Q: What does GGA-PBEsol give for the nickel silicide NiSi2 (Fm-3m, no. 225)?
A: The density of states within about 0.2 eV of the Fermi level is 0.294 states/eV per atom and the mean Fermi velocity is 6.674 10⁵ m/s.

Q: What does PBE0@PBE give for ordered W0.5Mo0.5O3 (P21/m, no. 11) ((001)-plane biaxial strain: +2%)?
A: The calculated band gap is 3.70 eV.

Task: estimate the GGA-PBE result for calcite-type ScBO3 (remark: without LO-TO splitting).
Answer: highest zone-center phonon 1191 cm-1

Q: What does r²SCAN give for the cesium magnesium iodide CsMgI3 (P63/mmc, no. 194)?
A: The volume is 42.0 Å³/atom.